Calculated properties

## PbGe(PO4)2 in C2/c, at 300 K
r2SCAN results
lattice thermal conductivity κL of an individual 100 nm crystallite along the a axis: 0.94 W/(m K)
phonon thermal conductivity in the b direction inside one 100 nm grain: 1.9 W/(m K)
c-axis κph within one 100 nm crystallite: 1.4 W/(m K)

## 6H-perovskite Ba₃ZrIr₂O₉, for T = 600 K
r2SCAN results
lattice thermal conductivity κL of an individual 100 nm crystallite along the a axis: 2.0 W/(m K)
phonon thermal conductivity in the b direction inside one 100 nm grain: 2.0 W/(m K)
c-axis κph within one 100 nm crystallite: 2.2 W/(m K)

## SrFe₃O(PO₄)₃ in P2₁/m, for T = 600 K
r²SCAN+U results
lattice thermal conductivity κL of an individual 100 nm crystallite along the a axis: 1.1 W/(m K)
phonon thermal conductivity in the b direction inside one 100 nm grain: 2.0 W/(m K)
c-axis κph within one 100 nm crystallite: 1.1 W/(m K)

## ScCrO3 in Pnma, at 300 K
r²SCAN+U results
lattice thermal conductivity κL of an individual 100 nm crystallite along the a axis: 4.8 W/(m K)
phonon thermal conductivity in the b direction inside one 100 nm grain: 4.2 W/(m K)
c-axis κph within one 100 nm crystallite: 4.3 W/(m K)

## BaSi₇P₁₀ in P1, for T = 300 K
r2SCAN results
lattice thermal conductivity κL of an individual 100 nm crystallite along the a axis: 3.2 W/(m K)
phonon thermal conductivity in the b direction inside one 100 nm grain: 2.4 W/(m K)
c-axis κph within one 100 nm crystallite: 2.2 W/(m K)

## Nb₂Co₂GaSb in I4̄2d, for T = 300 K
r2SCAN results
lattice thermal conductivity κL of an individual 100 nm crystallite along the a axis: 12 W/(m K)
phonon thermal conductivity in the b direction inside one 100 nm grain: 12 W/(m K)
c-axis κph within one 100 nm crystallite: 10 W/(m K)

## Li₅NbO₅ in C2/c, for T = 300 K
r2SCAN results
lattice thermal conductivity κL of an individual 100 nm crystallite along the a axis: 3.2 W/(m K)
phonon thermal conductivity in the b direction inside one 100 nm grain: 3.0 W/(m K)
c-axis κph within one 100 nm crystallite: 2.9 W/(m K)

## PdP2O6 in Pmna, at 300 K
r2SCAN results
lattice thermal conductivity κL of an individual 100 nm crystallite along the a axis: 6.9 W/(m K)
phonon thermal conductivity in the b direction inside one 100 nm grain: 13 W/(m K)
c-axis κph within one 100 nm crystallite: 7.7 W/(m K)

## HgIn₄P₄S in R3m, for T = 300 K
r²SCAN+rVV10 results
lattice thermal conductivity κL of an individual 100 nm crystallite along the a axis: 4.8 W/(m K)
phonon thermal conductivity in the b direction inside one 100 nm grain: 4.8 W/(m K)
c-axis κph within one 100 nm crystallite: 0.93 W/(m K)

## Sr₃MgIrO₆ in R3̄c, for T = 300 K
r2SCAN results
lattice thermal conductivity κL of an individual 100 nm crystallite along the a axis: 2.6 W/(m K)
phonon thermal conductivity in the b direction inside one 100 nm grain: 2.6 W/(m K)
c-axis κph within one 100 nm crystallite: 4.0 W/(m K)

## AgAuF4 in I4/mcm, at 300 K
r2SCAN results
lattice thermal conductivity κL of an individual 100 nm crystallite along the a axis: 1.1 W/(m K)
phonon thermal conductivity in the b direction inside one 100 nm grain: 1.1 W/(m K)
c-axis κph within one 100 nm crystallite: 1.2 W/(m K)

## hexagonal perovskite RbNiCl₃, for T = 300 K
r²SCAN+U results
lattice thermal conductivity κL of an individual 100 nm crystallite along the a axis: 0.39 W/(m K)
phonon thermal conductivity in the b direction inside one 100 nm grain: 0.39 W/(m K)
c-axis κph within one 100 nm crystallite: 3.0 W/(m K)

## CoMnTeO₆ in P4₂nm, for T = 600 K
r²SCAN+U results
lattice thermal conductivity κL of an individual 100 nm crystallite along the a axis: 7.0 W/(m K)
phonon thermal conductivity in the b direction inside one 100 nm grain: 7.0 W/(m K)
c-axis κph within one 100 nm crystallite: 7.3 W/(m K)

## MgHfN₂ in I4₁/amd, for T = 300 K
r2SCAN results
lattice thermal conductivity κL of an individual 100 nm crystallite along the a axis: 6.4 W/(m K)
phonon thermal conductivity in the b direction inside one 100 nm grain: 6.4 W/(m K)
c-axis κph within one 100 nm crystallite: 5.4 W/(m K)

## TlSmW2O8 in C2/c, at 300 K
r2SCAN results
lattice thermal conductivity κL of an individual 100 nm crystallite along the a axis: 1.7 W/(m K)
phonon thermal conductivity in the b direction inside one 100 nm grain: 1.1 W/(m K)
c-axis κph within one 100 nm crystallite: 2.1 W/(m K)

## Cs₂MgH₄ in I4/mmm, for T = 300 K
r2SCAN results
lattice thermal conductivity κL of an individual 100 nm crystallite along the a axis: 4.2 W/(m K)
phonon thermal conductivity in the b direction inside one 100 nm grain: 4.2 W/(m K)
c-axis κph within one 100 nm crystallite: 1.2 W/(m K)